Computed values

1. wurtzite CoO(0001) with 5.7 bridging OH per nm² (a model of cobalt's native oxide) versus methylated amorphous SiO2 (a model of SiOCH), with 2.8 Si-CH3 and 1.4 OH per nm², initial uptake of bis(ethylcyclopentadienyl)ruthenium after the inhibitor acetylacetone (enol) (100 Pa; a full layer wherever it stays), partial pressure of the precursor: 10 Pa: transition-state theory on HSE06-D3(BJ)//r2SCAN+rVV10 (no better than guessing on published processes) (remark: r2SCAN+rVV10 missed its lab check on sticking probabilities; first steps on ideal surfaces, not a film's selectivity; one patch of a glass that a learned potential made; the limits are for a further step that takes 1 s or no time; the slab may have a lower form; this approach missed its lab check on selectivity; uptake on SiOCH may be too high; uptake on oxidised Co is rough) lower limit of log10 of the uptake rate on oxidised Co over that on SiOCH (150 °C) -18.5, upper limit of log10 of the uptake rate on oxidised Co over that on SiOCH (150 °C) -15.2